r2SCAN+rVV10 predicts that a neutral Y atom on Ga's site in H-covered 2×2 GaN(0001) with adsorbed N adatoms (1.05 nm² cell) has a mean length of the Y atom's bonds to the host (in the top atomic layer (a covered site)) of 2.20 Å, a mean length of the Y atom's bonds to the host (in the top atomic layer (a site that bears an adatom)) of 2.27 Å, an average Y–host bond length for Y in the third atomic layer of 2.27 Å and a mean length of the Y atom's bonds to the host (in the fifth atomic layer) of 2.18 Å.